Simulation summary

| formula | symmetry | case | method | DOS within ~0.2 eV of EF [states/eV per atom] |
|---|---|---|---|---|
| BaRu2Ge2 | Fddd | - | r2SCAN | 0.267 |
| HfIn2 | - | (010) film, ~14 Å thick, outermost In replaced by Cd | HSE06 | 0.457 |